## Ca2BN (space group C2/m, #12)
r2SCAN+rVV10 results
modulus of the nitrogen nuclear quadrupole coupling e²Qq/h: 0.964 MHz
highest nuclear quadrupole resonance frequency of nitrogen: 0.809 MHz